DFT results

compound, symmetry, case, method, result
W3V2Zr, Cmmm, -, LDA (VWN), D(E) averaged from about 0.2 eV below to about 0.2 eV above EF 0.902 states/eV per atom
Zn3AlPAs2, P-6m2, -, r2SCAN, D(E) averaged from about 0.2 eV below to about 0.2 eV above EF 0.253 states/eV per atom
InAgSi, I4mm, -, r2SCAN+rVV10, D(E) averaged from about 0.2 eV below to about 0.2 eV above EF 0.400 states/eV per atom; mean magnitude of the group velocity on the Fermi surface 10.69 10⁵ m/s
Ni2InSb, P21, at 3 GPa, LDA, D(E) averaged from about 0.2 eV below to about 0.2 eV above EF 0.437 states/eV per atom
ZrHf2Se4Te2, P3m1, "ε_biax = +2% in the (0001) plane, all other strains zero", optB88-vdW, D(E) averaged from about 0.2 eV below to about 0.2 eV above EF 0.196 states/eV per atom
GeSSe, P3m1, -, r2SCAN, D(E) averaged from about 0.2 eV below to about 0.2 eV above EF 0.157 states/eV per atom
ZrC, P63/mmc, started as P63/mmc, PBE, D(E) averaged from about 0.2 eV below to about 0.2 eV above EF 0.169 states/eV per atom; mean magnitude of the group velocity on the Fermi surface 6.044 10⁵ m/s; energy difference ΔE vs. the rock salt (B1) structure 169.5 meV atom⁻¹
SnAlNiMn, F-43m, -, PBE, D(E) averaged from about 0.2 eV below to about 0.2 eV above EF 0.684 states/eV per atom; mean magnitude of the group velocity on the Fermi surface 3.044 10⁵ m/s; near-EF spin polarization -58.29 %; highest spin moment of any atom 3.246 μ_B
NbHfN2, P-6m2, -, LDA, D(E) averaged from about 0.2 eV below to about 0.2 eV above EF 0.336 states/eV per atom; mean magnitude of the group velocity on the Fermi surface 4.708 10⁵ m/s
tetragonal Al3Zr, -, at p = 5 GPa, r2SCAN+rVV10, D(E) averaged from about 0.2 eV below to about 0.2 eV above EF 0.247 states/eV per atom
CrP, P-6m2, -, PBEsol, D(E) averaged from about 0.2 eV below to about 0.2 eV above EF 0.552 states/eV per atom; mean magnitude of the group velocity on the Fermi surface 3.846 10⁵ m/s; total energy with respect to the Pnma structure 48.74 meV atom⁻¹
CoHfSi2, Pmmm, -, PBE, D(E) averaged from about 0.2 eV below to about 0.2 eV above EF 0.580 states/eV per atom; mean magnitude of the group velocity on the Fermi surface 4.059 10⁵ m/s
MoCrO6, P4/mmm, constrained to the WMoO6 lattice, PBE, D(E) averaged from about 0.2 eV below to about 0.2 eV above EF 0.548 states/eV per atom; highest spin moment of any atom 0.000 μ_B
CuMgCaO3, Imm2, at p = 12 GPa, PBEsol, D(E) averaged from about 0.2 eV below to about 0.2 eV above EF 0.114 states/eV per atom
Co6WTa, P-6m2, -, r2SCAN, D(E) averaged from about 0.2 eV below to about 0.2 eV above EF 0.902 states/eV per atom
SbTaSe4, P-6m2, -1% biaxial strain in the (0001) plane, PBE+D3(BJ), D(E) averaged from about 0.2 eV below to about 0.2 eV above EF 0.620 states/eV per atom; E(ε) − E(0) 2.316 meV atom⁻¹; avg. in-plane stress (+ = tension) -1.619 GPa
Ga3InP3Sb, Pmm2, -, optB88-vdW, D(E) averaged from about 0.2 eV below to about 0.2 eV above EF 0.018 states/eV per atom
MoTiSe4, -, sheet, PBEsol, D(E) averaged from about 0.2 eV below to about 0.2 eV above EF 0.595 states/eV per atom
CaF2-type CoSi2, -, +1.5% equibiaxial strain in (001), r2SCAN, D(E) averaged from about 0.2 eV below to about 0.2 eV above EF 0.329 states/eV per atom; mean magnitude of the group velocity on the Fermi surface 7.754 10⁵ m/s
Zr2CSi, Pmmn, -, PBE, D(E) averaged from about 0.2 eV below to about 0.2 eV above EF 0.275 states/eV per atom
MoZrSi, P-62m, constrained to the ZrRuSi lattice, AM05, D(E) averaged from about 0.2 eV below to about 0.2 eV above EF 0.988 states/eV per atom
Pt3NiGeSi3, Pm, at 16 GPa, r2SCAN, D(E) averaged from about 0.2 eV below to about 0.2 eV above EF 0.234 states/eV per atom
NbNiSi, F-43m, -, r2SCAN, D(E) averaged from about 0.2 eV below to about 0.2 eV above EF 0.836 states/eV per atom; mean magnitude of the group velocity on the Fermi surface 3.438 10⁵ m/s
alpha-Sn, -, +0.8% [001] uniaxial strain, PW91, D(E) averaged from about 0.2 eV below to about 0.2 eV above EF 0.065 states/eV per atom